Task: estimate the r²SCAN result for Sm10S19 in P42/n.
Answer: electrons per atom (filled shells, Sm 5d) 1.8, electrons per atom (filled shells, S 3p) 4.6 and band centre from the valence band top (filled shells, S 3p) -2.80 eV

Q: What does r2SCAN+rVV10 give for RbCsSiOSeS in C2/m?
A: The electrons per atom (filled shells, O 2p) is 5.1, the band centre from the valence band top (filled shells, O 2p) is -4.21 eV, the electrons per atom (filled shells, Se 4p) is 5.0, the band centre from the valence band top (filled shells, Se 4p) is -0.90 eV, the electrons per atom (filled shells, S 3p) is 5.0 and the band centre from the valence band top (filled shells, S 3p) is -1.23 eV.

Task: estimate the r2SCAN+rVV10 result for C28H36O2S4Si2 in P-1.
Answer: electrons per atom (filled shells, H 1s) 0.6, band centre from the valence band top (filled shells, H 1s) -5.58 eV, electrons per atom (filled shells, Si 3p) 1.6, band centre from the valence band top (filled shells, Si 3p) -3.95 eV, electrons per atom (filled shells, C 2p) 2.9 and band centre from the valence band top (filled shells, C 2p) -5.42 eV

Q: What does r2SCAN+rVV10 give for C28H36N2O4S2 in P-1?
A: The electrons per atom (filled shells, C 2p) is 2.8, the band centre from the valence band top (filled shells, C 2p) is -4.77 eV, the electrons per atom (filled shells, H 1s) is 0.7, the band centre from the valence band top (filled shells, H 1s) is -4.77 eV, the electrons per atom (filled shells, O 2p) is 4.6 and the band centre from the valence band top (filled shells, O 2p) is -3.62 eV.